PBE gives PbSiS3 [R3c, #161] a ΔEf of -0.48 eV per atom.
LDA gives PdCo3Si8 [Cmmm] a ΔEf of -0.55 eV per atom.